At the r²SCAN level, a sheet of Pt2Se3Te (C2/m) (3 layers) shows a VBM depth below vacuum of 4.78 eV. According to MS-PBEl, the (10-10) surface of LiTl2TiCl6 (P-3m1) (17.8 Å film) has a VBM depth below vacuum of 4.49 eV. According to HSEsol+SOC, a thin (11-20)-oriented layer of AsCuMg (approximately 8 Å thick, indexed in the ordered unit cell, with Hg on the outermost Mg sites) has a VBM depth below vacuum of 5.09 eV. According to r²SCAN, an orthorhombic Cl3IPdRb2(110) slab (Amm2) (10.3 Å slab) has a VBM depth below vacuum of 5.29 eV. According to HISS, an orthorhombic K3NbSe2Te2(110) slab (Fmm2) (8.1 Å slab) has a VBM depth below vacuum of 5.91 eV. At the r²SCAN+D3(BJ) level, a 2D sheet of monoclinic HfS2Se2Ti (P2/m) (1-layer slab) shows a VBM depth below vacuum of 5.78 eV. At the r²SCAN+D3(BJ) level, a 2D sheet of monoclinic Se3TeZr2 (C2/m) (2-layer) shows a VBM depth below vacuum of 5.30 eV. At the HSE06 level, a rhombohedral Cd4O5Zn(11-20) slab (R3m) (7.0 Å slab) shows a VBM depth below vacuum of 6.53 eV.